The reaction AlMe2(OiPr) → AlC4H10O* + CH3* (AlMe2(OiPr) = isopropoxodimethylaluminium) at a full inhibitor layer of aniline (bound by aniline → C6H6N* + ½ H2; 2.0 per nm²) on W(110) (clean surface) (1.48 nm² cell) was studied in r2SCAN+rVV10 (remark: not checked against measurements), where its energy of the adsorbed products relative to the separated reactants equals -1.87 eV. The initial uptake of tetrakis(dimethylamido)hafnium after the inhibitor acetylacetone (enol) (100 Pa; a layer with a one-molecule gap in each cell wherever it stays) on bare TiN(100) vs. amorphous HfO2 (6.7 OH nm⁻²) (precursor at 10 Pa) was studied in transition-state theory on rev-vdW-DF2//r2SCAN+rVV10 (no better than guessing on published processes) (remark: this method missed its lab check on sticking probabilities; first steps on ideal surfaces, not a film's selectivity; one patch of a glass that a learned potential made; the limits are for a further step that takes 1 s or no time; this approach missed its lab check on selectivity; uptake on HfO2 is rough; uptake on TiN(100) may be too low), where its lower bound of log10 of the TiN(100)-to-HfO2 uptake-rate ratio at 150 °C equals -16.0, its lower bound of log10 of the TiN(100)-to-HfO2 uptake-rate ratio at 250 °C equals -14.8, its upper limit of the common logarithm of the ratio of the uptake rate on the (100) surface of TiN to that on HfO2 at 150 °C equals -6.5 and its upper limit of the common logarithm of the ratio of the uptake rate on the (100) surface of TiN to that on HfO2 at 250 °C equals -5.4. AlHF adsorbed on Al-terminated Al3Ta(110) was studied in rev-vdW-DF2 (remark: this method missed its lab check), where its formation energy relative to Al(s) and HF(g) equals -1.87 eV. Within PBE0-D3(BJ), the gas-phase reaction BH2Br → BH2 + Br is found to have a length of the B-Br bond to the dissociating ligand before dissociation of 1.889 Å, a total Wiberg-Mayer bond order to the dissociating ligand of 1.38, a relaxed force constant of the bond that breaks of 307 N/m, a net Bader charge on the leaving group in the reactant of -0.61 e and a vertical bond dissociation energy, electronic energy only of 469 kJ/mol.